First-principles data

With r2SCAN, we obtain for a neutral Ge vacancy (V(Ge)) (site 3 of 11) in PbGe11 (lead germanide) in P3m1 (germanium-rich, 48 atoms/cell) an E_form of 0.24 eV. Calculations on a neutral Te-on-S antisite (site 3 of 3) in MoVS3Te in P3m1 (24-atom cell, from the pure elements) with PET-OMat-S (machine-learned potential) (remark: doubtful: it includes the strain energy of another functional's geometry) yield an E_form of 1.07 eV. Calculations on a neutral As vacancy (V(As)) in rocksalt aluminum arsenide in Fm-3m (aluminum-rich, 54 atoms/cell) with LAK (remark: doubtful: it includes the strain energy of another functional's geometry) yield an E_form of 0.19 eV. With SevenNet-l3i5 (machine-learned potential), we obtain for a neutral O vacancy (site 6 of 6) in Hf2ZrTaO8 in Amm2 (24-atom cell, from the pure elements) an E_form of 4.42 eV. Calculations on a neutral Ga vacancy (V(Ga)) in ordered In0.75Ga0.25N in P3m1 (32-atom host supercell, chemical potentials taken from the elemental phases) with PBE yield an E_form of 6.00 eV. With PET-OMAD-S (machine-learned potential), we obtain for a neutral Pt vacancy (V(Pt)) in BaPtSi3 (barium platinum silicide) in I4mm (25-atom host supercell, chemical potentials taken from the elemental phases) an E_form of 3.52 eV. Calculations on a neutral S vacancy (Vac(S)) (next to 3 V) in MoVS4 (molybdenum vanadium sulfide) in P-6m2 (24-atom host supercell, chemical potentials taken from the elemental phases) with SevenNet-l3i5 (machine-learned potential) (remark: doubtful: it includes the strain energy of another functional's geometry) yield an E_form of 1.61 eV. With PBE, we obtain for neutral H at an interstitial site (H(i)) in zincblende Si0.5Ge0.5 in F-43m (germanium-rich, 54 atoms/cell) an E_form of 1.49 eV. With MACE-MPA-0 (machine-learned potential), we obtain for a neutral B-on-Al antisite in RuAl2B6 in R-3m (36-atom cell, from the pure elements) an E_form of 1.75 eV. With PBEsol, we obtain for neutral antisite vanadium on the Ta sublattice in VTaC2 (vanadium tantalum carbide) in P4/mmm (32-atom host supercell, chemical potentials taken from the elemental phases) an E_form of 0.28 eV. With MACE-MPA-0 (machine-learned potential), we obtain for a neutral Ge vacancy (V(Ge)) (site 5 of 5) in ordered Sn0.2Si0.3Ge0.5 in Cm (30-atom host supercell, chemical potentials taken from the elemental phases) an E_form of 0.98 eV. Calculations on a neutral Se vacancy (V(Se)) in ordered W0.5Mo0.5SSe in P-6m2 (24-atom supercell, -1.5% in-plane biaxial strain, (0001)-oriented in the ordered crystal's frame, pure-element reservoirs) with optB88-vdW (remark: doubtful: it includes the strain energy of another functional's geometry) yield an E_form of 2.06 eV. With PBE, we obtain for a neutral O vacancy (V(O)) (next to 2 Al, 1 Cu and 1 In) in ordered CuIn0.5Al0.5O2 in C2/m (32-atom supercell, -0.5% in-plane biaxial strain, (001)-oriented in the ordered crystal's frame, pure-element reservoirs) (remark: doubtful: it includes the strain energy of another functional's geometry) an E_form of 3.48 eV. Calculations on a neutral Zn vacancy in MgZnO2 in P3m1 (36-atom cell, from the pure elements) with PBEsol yield an E_form of 5.78 eV. With PBEsol, we obtain for neutral interstitial Sc (Sc(i)) in ScInGa2O6 (scandium indium gallium oxide) in R3 (40-atom host supercell, chemical potentials taken from the elemental phases) an E_form of 1.58 eV. With PBEsol, we obtain for a neutral N vacancy (V(N)) (next to 3 Mo and 3 W) in ordered W0.25Mo0.75N in P-6m2 (32-atom host supercell, chemical potentials taken from the elemental phases) an E_form of 1.90 eV.